Computed values

β-SnB$_4$O$_7$ by an optimally tuned hybrid (PBE-based, with a spin-orbit correction) → calculated E$_g$,dir − E$_g$,fund (OT hybrid functional) 0.66 eV
tetragonal double perovskite Sr$_2$GaSbO$_6$ by an optimally tuned hybrid (PBE-based, with a spin-orbit correction) → calculated E$_g$,dir − E$_g$,fund (OT hybrid functional) 0.00 eV
Ag$_4$SiO$_4$ [#86] by an optimally tuned hybrid (PBE-based, with a spin-orbit correction) → calculated E$_g$,dir − E$_g$,fund (OT hybrid functional) 0.57 eV
NbSbO$_4$ [#2] by an optimally tuned hybrid (PBE-based, with a spin-orbit correction) → calculated E$_g$,dir − E$_g$,fund (OT hybrid functional) 0.01 eV
wurtzite AlN [P63mc] by an optimally tuned hybrid (PBE-based) → calculated E$_g$,dir − E$_g$,fund (OT hybrid functional) 0.00 eV, tuned fraction of short-range exact exchange 30.1 %, spatial spread of the Wannier orbital on which the hybrid functional is tuned 1.29 Å²
Cs$_2$AgVS$_4$ [#70] by an optimally tuned hybrid (PBE-based, with a spin-orbit correction) → calculated E$_g$,dir − E$_g$,fund (OT hybrid functional) 0.19 eV
GeSiTe$_3$ [#14] by an optimally tuned hybrid (PBE-based, with a spin-orbit correction) → calculated E$_g$,dir − E$_g$,fund (OT hybrid functional) 0.03 eV
Ag$_2$ZnSiS$_4$ [#7] by an optimally tuned hybrid (PBE-based, with a spin-orbit correction) → calculated E$_g$,dir − E$_g$,fund (OT hybrid functional) 0.11 eV
Ba$_3$Ag$_2$S$_4$ [#12] by an optimally tuned hybrid (PBE-based, with a spin-orbit correction) → calculated E$_g$,dir − E$_g$,fund (OT hybrid functional) 0.00 eV
AgZn$_2$AlTe$_4$ [#121] by an optimally tuned hybrid (PBE-based, with a spin-orbit correction) → calculated E$_g$,dir − E$_g$,fund (OT hybrid functional) 0.00 eV
BaZn$_2$O$_3$ [#71] by an optimally tuned hybrid (PBE-based, with a spin-orbit correction) → calculated E$_g$,dir − E$_g$,fund (OT hybrid functional) 0.52 eV
SrHCl [#129] by an optimally tuned hybrid (PBE-based, with a spin-orbit correction) → calculated E$_g$,dir − E$_g$,fund (OT hybrid functional) 0.00 eV
Ag$_2$CdSiSeS$_3$ [#8] by an optimally tuned hybrid (PBE-based, with a spin-orbit correction) → calculated E$_g$,dir − E$_g$,fund (OT hybrid functional) 0.14 eV
LiCuIn2Te4 [I-4] by an optimally tuned hybrid (PBE-based, with a spin-orbit correction) → calculated E$_g$,dir − E$_g$,fund (OT hybrid functional) 0.00 eV
Ag2AlBS4 [I-4] by an optimally tuned hybrid (PBE-based, with a spin-orbit correction) → calculated E$_g$,dir − E$_g$,fund (OT hybrid functional) 0.20 eV
NaTbSe$_2$ [#166] by an optimally tuned hybrid (PBE-based) (remark: 4f levels left out) → calculated E$_g$,dir − E$_g$,fund (OT hybrid functional) 1.03 eV, tuned fraction of short-range exact exchange 37.6 %, spatial spread of the Wannier orbital on which the hybrid functional is tuned 2.53 Å²
KCuO [#63] by an optimally tuned hybrid (PBE-based, with a spin-orbit correction) → calculated E$_g$,dir − E$_g$,fund (OT hybrid functional) 0.01 eV
chalcopyrite-type ZnSnP$_2$ by an optimally tuned hybrid (PBE-based, with a spin-orbit correction) → calculated E$_g$,dir − E$_g$,fund (OT hybrid functional) 0.00 eV
ordered Mg$_{0.5}$Cd$_{0.5}$Te$_{0.75}$Se$_{0.25}$ [#115] by an optimally tuned hybrid (PBE-based, with a spin-orbit correction) → calculated E$_g$,dir − E$_g$,fund (OT hybrid functional) 0.00 eV
Zn$_2$SiSe$_4$ [#121] by an optimally tuned hybrid (PBE-based, with a spin-orbit correction) → calculated E$_g$,dir − E$_g$,fund (OT hybrid functional) 0.00 eV
CdZn$_2$S$_3$ [#9] by an optimally tuned hybrid (PBE-based, with a spin-orbit correction) → calculated E$_g$,dir − E$_g$,fund (OT hybrid functional) 0.00 eV
rocksaline MgMoN$_2$ by an optimally tuned hybrid (PBE-based, with a spin-orbit correction) → calculated E$_g$,dir − E$_g$,fund (OT hybrid functional) 0.91 eV
Ag2GeSe2S [Cmc21] by an optimally tuned hybrid (PBE-based, with a spin-orbit correction) → calculated E$_g$,dir − E$_g$,fund (OT hybrid functional) 0.25 eV
Cu$_2$ZnSiSe$_3$S [#8] by an optimally tuned hybrid (PBE-based, with a spin-orbit correction) → calculated E$_g$,dir − E$_g$,fund (OT hybrid functional) 0.00 eV